First-principles data

ionizing electron–SiCl2(NCO) collision in the gas phase that yields the SiCl2 cation, a neutral NCO fragment and 2 free electrons by PBE0-D3(BJ)//ωB97X-D3(BJ) (remark: not checked against measurements) → thermochemical threshold energy at 0 K 12.76 eV
the gas-phase dissociative ionization e⁻ + GeH2(GeH3) → GeH(GeH3)⁺ + H + 2 e⁻ by ωB97M-V//ωB97X-D3(BJ) (remark: not checked against measurements) → thermochemical threshold energy at 0 K 10.58 eV
the gas-phase dissociative ionization e⁻ + SCl → S + Cl⁺ + 2 e⁻ by PBE0-D3(BJ)//ωB97X-D3(BJ) (remark: not checked against measurements) → thermochemical threshold energy at 0 K 16.02 eV
gas-phase DEA reaction NiFCl + e⁻ → NiCl + F⁻ by B2GP-PLYP-D3(BJ)//ωB97X-D3(BJ) (remark: not checked against measurements; spin-contaminated; an electronic state is unsure) → thermochemical threshold energy at 0 K 1.87 eV
gas-phase dissociative electron attachment e⁻ + Sn(NMe2)3 → Sn(NMe2)2⁻ + NMe2 by ωB97M-V//ωB97X-D3(BJ) (remark: not checked against measurements) → thermochemical threshold energy at 0 K 0.32 eV
gas-phase dissociative electron attachment e⁻ + Ru(C6H6)(chd) → Ru(chd)⁻ + C6H6, chd: 1,3-cyclohexadiene by ωB97M-V//ωB97X-D3(BJ) (remark: not checked against measurements) → thermochemical threshold energy at 0 K 2.75 eV
gas-phase dissociative ionization e⁻ + V(OMe) → V⁺ + OCH3 + 2 e⁻ by CCSD(T)//ωB97X-D3(BJ) (remark: not checked against measurements) → thermochemical threshold energy at 0 K 10.74 eV
SiH2(OAc)⁻ + H dissociation channel of electron attachment to an isolated SiH3(OAc) molecule by r2SCAN-D4//ωB97X-D3(BJ) (remark: not checked against measurements) → thermochemical threshold energy at 0 K 2.23 eV
reaction HfCl3(OSiH3)(g) + e⁻ → HfCl3(g) + SiH3O⁻(g) by ωB97M-V//ωB97X-D3(BJ) (remark: not checked against measurements) → thermochemical threshold energy at 0 K 2.91 eV
gas-phase EI fragmentation pathway ZrClBr2 + e⁻ → ZrClBr + Br⁺ + 2e⁻ by r2SCAN-D4//ωB97X-D3(BJ) (remark: not checked against measurements) → thermochemical threshold energy at 0 K 16.45 eV
the gas-phase ion-pair formation e⁻ + TiClI → TiCl⁺ + I⁻ + e⁻ by B2GP-PLYP-D3(BJ)//ωB97X-D3(BJ) (remark: not checked against measurements) → thermochemical threshold energy at 0 K 7.75 eV
the gas-phase ion-pair formation e⁻ + MeCH=NH → HCNH⁺ + CH3⁻ + e⁻, parent molecule: ethanimine by CCSD(T)//ωB97X-D3(BJ) (remark: not checked against measurements) → thermochemical threshold energy at 0 K 10.75 eV
dipolar dissociation (DD) channel e⁻ + TaH2F2 → F⁻ + [TaH2F]⁺ + e⁻ (gas phase) by r2SCAN-D4//ωB97X-D3(BJ) (remark: not checked against measurements) → thermochemical threshold energy at 0 K 11.32 eV
gas-phase ion-pair formation e⁻ + AlH(SMe) → Al(SMe)⁺ + H⁻ + e⁻ by B2GP-PLYP-D3(BJ)//ωB97X-D3(BJ) (remark: not checked against measurements) → thermochemical threshold energy at 0 K 9.40 eV
gas-phase dissociative electron attachment e⁻ + Mn(MeCp)(CO)3 → Mn(CO)3 + MeCp⁻ by PBE0-D3(BJ)//ωB97X-D3(BJ) (remark: not checked against measurements; the double hybrid and the other functionals disagree) → thermochemical threshold energy at 0 K 2.86 eV
gas-phase dissociative ionization e⁻ + AlMe2(OMe) → AlMe2 + OCH3⁺ (rearranged) + 2 e⁻ by CCSD(T)//ωB97X-D3(BJ) (remark: not checked against measurements) → thermochemical threshold energy at 0 K 12.23 eV